We ran optB88-vdW//r2SCAN+rVV10 on the reaction MoCl5 → MoCl4* + Cl* at a full inhibitor layer of acetylacetone (enol) (bound by Hacac → C5H7O2* + ½ H2; 2.7 per nm²) on clean tungsten (110) surface (simulation cell cross-section 1.48 nm²) (remark: not checked against measurements; an unconfirmed saddle; other bonds change too; the inhibitors move aside, over an unknown barrier) and found that its transition-state energy (relative to the separated reactants) is -0.40 eV, its activation barrier (from the adsorbed state) is 0.68 eV and its shift of the transition-state energy by the inhibitor (inhibited less uninhibited surface, each at its best site) is 5.59 eV. When a surface Si atom (bonded to O and 2 N, and to O of the adsorbate; 2.1 Å below the adsorbate-free surface's top heavy atom) beside reacted MeCHO (turned into C2H6NO (with NH2 from the slab, on Si)) on amorphous Si2N2O with 1.7 NH2, 3.4 OH and 3.4 NH per nm² (at a coverage of 0.85/nm²) is calculated with r2SCAN on r2SCAN+rVV10 geometries (remark: one small patch, and a learned potential made the glass; the surface is metastable, as it has a lower form; other products may be lower), the Bader charge of Si (ground state) is 3.14 e and the Bader charge of Si (with the core hole, counting its charge) is 3.18 e. We ran scalar-relativistic Hartree-Fock on a free pair of neutral niobium and thallium atoms (pair energy minus the sum of the isolated-atom energies, lowest state found) (remark: not checked against measurements; lacks spin-orbit coupling, which matters here) and found that its interaction energy (1.1 Å apart) is 185.8 eV, its interaction energy (1.2 Å apart) is 124.1 eV, its interaction energy (1.3 Å apart) is 84.66 eV, its interaction energy (1.4 Å apart) is 58.46 eV, its interaction energy (1.5 Å apart) is 40.70 eV and its interaction energy (1.6 Å apart) is 28.46 eV. We ran r2SCAN+rVV10 on the reaction O-H* + HfCpCl3 → O-HfCl3* + CpH (HfCpCl3 = trichloro(cyclopentadienyl)hafnium) on a-Ta2O5 (4.7 OH/nm²) (simulation cell cross-section 1.27 nm²) (remark: not checked against measurements; one patch of a glass that a learned potential made; other bonds change too; the slab has a lower form) and found that its reaction energy (from the separated reactants to the adsorbed products) is -1.19 eV, its reaction energy (from the separated reactants to the separated products) is -0.63 eV and its desorption energy of the gaseous product is 0.56 eV. We ran scalar-relativistic r2SCAN on a free pair of neutral tin and lead atoms (lowest electronic state found, head-on collision, vs. center-of-mass energy) (remark: not checked against measurements) and found that its distance of closest approach (at 300 eV) is 1.038 Å, its distance of closest approach (at 1000 eV) is 0.777 Å and its distance of closest approach (at 3000 eV) is 0.571 Å. When *SiCl2N(CH3)2 → *N(CH3)2 + *SiCl2 on the Si-terminated (111) facet of NiSi2 is calculated with harmonic transition-state theory on RPBE//rev-vdW-DF2, the log10 of the forward rate constant in s⁻¹ (200 °C) is 3.3, the log10 of the forward rate constant in s⁻¹ (300 °C) is 4.7, the log10 of the forward rate constant in s⁻¹ (400 °C) is 5.7 and the log10 of the backward rate constant in s⁻¹ (300 °C, per site at unit coverages) is 5.4. When antimony-doped Si3Ge (P-4m2) with [Sb_Ge] = 1.5×10²¹ cm⁻³ (12.5% of that sublattice) (ordered alloy, periodic neutral dopants on -42m-symmetry sites, pristine r2SCAN cell) is calculated with r²SCAN (remark: not checked against measurements), the mean nearest-neighbor distance of Sb is 2.565 Å, the displacement of Sb from the lattice site is 0.00 Å and the mean nearest-neighbor distance of the replaced atom in the undoped host is 2.396 Å. When the etch step (*Si)SiCl3 + HCl(g) → *SiH + SiCl4(g) (HCl breaking the last Si-Si back bond; once the site has reacted with 2 Cl2; Ge in place of one of the site's Si neighbours) on Si(100) 2×1 with both atoms of every dimer bearing one Cl (1.18 nm^2 surface supercell) is calculated with r2SCAN+rVV10 (remark: this method missed its lab check on barriers; a barrierless path may exist; a higher saddle may lie on the way; a lower path may exist; includes the strain of a crowded layer; other bonds change too; the saddle covers only a later part of the step; the saddle covers only part of the step), the reverse barrier (from the adsorbed products) is 3.19 eV. When a Zn atom (bonded to 4 O; 2.27 Å from the defect) at an O vacancy (charge +2; the missing O was bonded to 1 In, 1 Ga and 1 Zn; nearest metals Zn at 2.3 Å, In at 2.6 Å, Ga at 2.7 Å, Zn at 3.2 Å and In at 3.4 Å) in am-InGaZnO4 is calculated with r²SCAN (remark: such values missed their lab check; a learned potential made the glass), the quadrupole coupling C_Q of ⁶⁷Zn is 32.7 MHz and the field-gradient asymmetry η is 0.21. When a freestanding 0.56-nm-diameter nanowire oriented along the [100] direction of NiAl (space group #221) (wire stoichiometry Al3Ni3, 6 atoms in the 1D unit cell) is calculated with RPBE on rescaled r2SCAN geometries (remark: functionals differ widely on its moments; its moments gain little, and may vanish with more k-points), the density of states at the Fermi level is 0.918 states/(eV atom). When AlCl3 adsorbed on α-cristobalite SiO2(101) with 4.9 Si-H per nm² (coverage 0.61 per nm², intact) is calculated with rev-vdW-DF2//r2SCAN+rVV10 (remark: not checked against measurements), the adsorption energy (against half a free Al2Cl6 molecule) is -0.19 eV. We ran ωB97M-V//ωB97X-D3(BJ) on the gas-phase dissociation GaMe2(OEt)⁺ → GaMe2 + OEt⁺ (rearranged) (remark: not checked against measurements) and found that its dissociation energy at 0 K is 1.63 eV. When tetragonal (P42/nmc) ZrO2 with La on 12.5% of the cation sites and Nb on 12.5% of the cation sites (stress-free, one quasi-random Zr24La4Nb4O64 cell) is calculated with r2SCAN+rVV10 (remark: the tetragonal cell is distorted, and is tetragonal only on average), the effective coordination number of O is 2.9 and the mean bond length of O is 2.130 Å. When GeH4 adsorbed on bare Rh(111) (coverage 1.01 per nm², reacted: split into GeH (on Rh) and 3 × H (on Rh), 3 Ge-H bonds opened) is calculated with r2SCAN+rVV10, the nonlocal dispersion term of the adsorption energy is -0.37 eV. When the reaction COH* → OH* + C* on N/Ti-terminated TiN(100) is calculated with harmonic transition-state theory on optB88-vdW//rev-vdW-DF2 (remark: the same calculation in rev-vdW-DF2 missed its lab check on barriers), the log10 of the forward rate constant in s⁻¹ (200 °C) is 10.3, the log10 of the forward rate constant in s⁻¹ (300 °C) is 10.8, the log10 of the forward rate constant in s⁻¹ (400 °C) is 11.1 and the log10 of the backward rate constant in s⁻¹ (300 °C, per site at unit coverages) is 2.6. We ran ωB97M-V/C-PCM//B3LYP-D4 on the aqueous cleavage of the Si-O bond of SiF3-OB(OH)2 (a cluster model of borosilicate glass) by HF2⁻ (3 further explicit waters, etchant at 1 mol/L, associative path) (remark: this method missed its lab check; no saddle was found, so a constrained structure stands in for it) and found that its Gibbs energy of the first transition state relative to the separated reactants (Si-F forms, 25 °C) is 19.3 kJ/mol.